crystal, symmetry, method, result, experimental value
Sc2SiTe4, C2/m, r²SCAN+rVV10, density 5.19 g/cm3; E_hull (compound itself excluded from the hull) 171 meV/atom; cohesive energy 4.22 eV atom⁻¹, -
Fe2Pt5, No. 15, r²SCAN, density 17.59 g/cm3; E_hull (compound itself excluded from the hull) 66 meV/atom; cohesive energy 5.63 eV atom⁻¹; electronic density of states at the Fermi level N(E_F) 0.68 per eV per atom, -
GeAs2Se4, No. 166, vdW-DF-cx, density 5.74 g/cm3; E_hull (compound itself excluded from the hull) 1 meV/atom, -
K2Sn(BO3)2, R-3m, r²SCAN, density 3.80 g/cm3; E_hull (compound itself excluded from the hull) 5 meV/atom; cohesive energy 5.43 eV atom⁻¹, -
Bi4As2S3, No. 164, r²SCAN+rVV10, density 7.57 g/cm3; E_hull (compound itself excluded from the hull) 60 meV/atom; cohesive energy 3.05 eV atom⁻¹, -
BiScTe3, No. 160, r²SCAN+rVV10, density 6.53 g/cm3; E_hull (compound itself excluded from the hull) 24 meV/atom; cohesive energy 3.66 eV atom⁻¹, -
Cu2MnAlSe4, No. 82, HSE06, density 4.84 g/cm3; E_hull (compound itself excluded from the hull) 46 meV/atom, -
NbIr, No. 51, r²SCAN, density 14.92 g/cm3; E_hull (compound itself excluded from the hull) 8 meV/atom; cohesive energy 7.36 eV atom⁻¹; electronic density of states at the Fermi level N(E_F) 0.77 per eV per atom, "NbIr (L1_0, P4/mmm): density = 15.2 g/cm³"
Ba2Al2Br, No. 194, r²SCAN+rVV10, density 4.01 g/cm3; E_hull (compound itself excluded from the hull) 13 meV/atom; cohesive energy 3.69 eV atom⁻¹; electronic density of states at the Fermi level N(E_F) 0.45 per eV per atom, -
Mn2Co, No. 139, r²SCAN, density 7.45 g/cm3; E_hull (compound itself excluded from the hull) -81 meV/atom; cohesive energy 3.96 eV atom⁻¹; electronic density of states at the Fermi level N(E_F) 0.15 per eV per atom, -
CaGdAl4, No. 216, r²SCAN, density 4.08 g/cm3; E_hull (compound itself excluded from the hull) 17 meV/atom; cohesive energy 3.87 eV atom⁻¹; electronic density of states at the Fermi level N(E_F) 0.44 per eV per atom, -
AsTeSe4, C2/m, r²SCAN+D4, density 5.69 g/cm3; E_hull (compound itself excluded from the hull) 78 meV/atom; electronic density of states at the Fermi level N(E_F) 0.46 per eV per atom, -
BaBi3O6, No. 148, r²SCAN+rVV10, density 8.56 g/cm3; E_hull (compound itself excluded from the hull) 142 meV/atom; cohesive energy 4.26 eV atom⁻¹; electronic density of states at the Fermi level N(E_F) 0.15 per eV per atom, -
La4ZrN4, No. 166, optB86b-vdW, density 6.96 g/cm3; E_hull (compound itself excluded from the hull) 48 meV/atom; electronic density of states at the Fermi level N(E_F) 0.56 per eV per atom, -
Pd2SbTe, No. 187, r²SCAN, density 9.02 g/cm3; E_hull (compound itself excluded from the hull) 6 meV/atom; cohesive energy 3.64 eV atom⁻¹; electronic density of states at the Fermi level N(E_F) 0.49 per eV per atom, -
Sr2Pt3, Cmce, r²SCAN, density 10.89 g/cm3; E_hull (compound itself excluded from the hull) -16 meV/atom; cohesive energy 5.07 eV atom⁻¹; electronic density of states at the Fermi level N(E_F) 0.26 per eV per atom, -
HfSi2O6, No. 136, r²SCAN, density 6.56 g/cm3; E_hull (compound itself excluded from the hull) 304 meV/atom; cohesive energy 6.64 eV atom⁻¹, -
BiSbTe3, P21/m, r²SCAN+rVV10, density 6.96 g/cm3; E_hull (compound itself excluded from the hull) -1 meV/atom; cohesive energy 2.77 eV atom⁻¹, -
Sr4Nb3O10, I4/mmm, r²SCAN+rVV10, density 5.65 g/cm3; E_hull (compound itself excluded from the hull) 8 meV/atom; cohesive energy 6.47 eV atom⁻¹; electronic density of states at the Fermi level N(E_F) 0.24 per eV per atom, -
Rb2Mn3Br8, R-3m, r²SCAN+U+rVV10, density 3.80 g/cm3; E_hull (compound itself excluded from the hull) 46 meV/atom, -
Ti2Ta3B6, No. 65, r²SCAN, density 10.27 g/cm3; E_hull (compound itself excluded from the hull) 26 meV/atom; cohesive energy 7.34 eV atom⁻¹; electronic density of states at the Fermi level N(E_F) 0.18 per eV per atom, -
YMgIn, No. 189, r²SCAN, density 4.98 g/cm3; E_hull (compound itself excluded from the hull) -86 meV/atom; cohesive energy 3.27 eV atom⁻¹; electronic density of states at the Fermi level N(E_F) 0.13 per eV per atom, -
terbium monobismuthide, No. 221, r²SCAN+rVV10, density 10.58 g/cm3; E_hull (compound itself excluded from the hull) 373 meV/atom; electronic density of states at the Fermi level N(E_F) 0.72 per eV per atom, -
Pd5InAs, No. 123, r²SCAN, density 10.53 g/cm3; E_hull (compound itself excluded from the hull) -41 meV/atom; electronic density of states at the Fermi level N(E_F) 0.16 per eV per atom, -